At the r2SCAN+U shifted to the HSE06 gap level, monoclinic Rb₃Ag₂UCl₉ (C2/m) shows a calculated absorption onset relative to the band gap of 0.10 eV, a direct-transition absorption onset at α = 10 × 10⁴ cm⁻¹ of 4.82 eV, a direct-transition absorption coefficient α(589 nm) of 0.00 per μm and an ideal solar cell efficiency η (thickness L = 0.5 μm, direct absorption) of 16.1 %.
At the r²SCAN level, SrHf(AsO4)2 (C2/m) shows a shear modulus of 38.1 GPa, a Young's modulus of 93.6 GPa, a negative ratio of transverse to axial strain of 0.23, a crystal density of 5.07 g/cm^3, an incompressibility K of 47.5 GPa and a Ranganathan–Ostoja-Starzewski anisotropy index of 1.4.
At the r²SCAN level, orthorhombic Ni₂InGa₅ (Immm) shows a density of states at the Fermi level of 0.32 per eV per atom.
At the r²SCAN level, rhombohedral MgIn₂TiO₆ (R3) shows a ΔE(VB1–VB2) of 0.00 eV.
According to r2SCAN+rVV10, YScBiTe (R3m) has a density of states at the Fermi level with spin-orbit coupling of 0.37 per eV per atom.
At the r2SCAN+rVV10 level, V7Te12 (C2/m) shows a per-atom electron population of the occupied V(3d) states of 3.9, a mean energy of the filled vanadium 3d states measured from the Fermi level of -1.62 eV, a per-atom electron population of the occupied Te(5s) states of 1.8, a mean energy of the filled tellurium 5s states measured from the Fermi level of -11.28 eV, a per-atom electron population of the occupied Te(5p) states of 4.3 and a mean energy of the filled tellurium 5p states measured from the Fermi level of -2.94 eV.
According to r²SCAN, tetragonal Cu₂AuAlSe₄ (I-42m) has an orbital-resolved DOS at E_F for Cu 3d (eV⁻¹ per Cu atom) of 0.71, an orbital-resolved DOS at E_F for Au 5d (eV⁻¹ per Au atom) of 0.69, an orbital-resolved DOS at E_F for Al 3p (eV⁻¹ per Al atom) of 0.071 and an orbital-resolved DOS at E_F for Se 4p (eV⁻¹ per Se atom) of 0.91.
According to r²SCAN, Nd2Co3Al9 (Cmcm) has a worst-axis ρ_0λ of 44.8 ×10⁻¹⁶ Ω m².
According to r²SCAN, tetragonal Sr₂Pd₄Sb₃P (P-4m2) has an orbital-resolved DOS at E_F for Sr 4d (eV⁻¹ per Sr atom) of 0.35, an orbital-resolved DOS at E_F for Pd 4d (eV⁻¹ per Pd atom) of 0.31, an orbital-resolved DOS at E_F for Sb 5s (eV⁻¹ per Sb atom) of 0.040, an orbital-resolved DOS at E_F for Sb 5p (eV⁻¹ per Sb atom) of 0.54 and an orbital-resolved DOS at E_F for P 3p (eV⁻¹ per P atom) of 0.43.
At the r²SCAN level, Pd2ZnSi2 (C2/m) shows a mean atoms-in-molecules (AIM) basin volume for Pd of 18.6 Å3, a mean atoms-in-molecules (AIM) basin volume for Zn of 14.1 Å3 and a mean atoms-in-molecules (AIM) basin volume for Si of 14.4 Å3.
At the r2SCAN+rVV10 level, Rb2ReI2Cl4 (C2/m) shows a chlorine electric field gradient (V_zz) of 14.0 ×10²¹ V/m², an EFG asymmetry parameter η at the Cl site of 0.03, a magnitude of the Cl quadrupole coupling constant of 27.7 MHz and a frequency of the uppermost Cl NQR line of 13.9 MHz.
At the r2SCAN+rVV10 level, monoclinic Ag₂HgSnSe₂S₂ (C2) shows an effective mass of electrons of 0.08 m₀.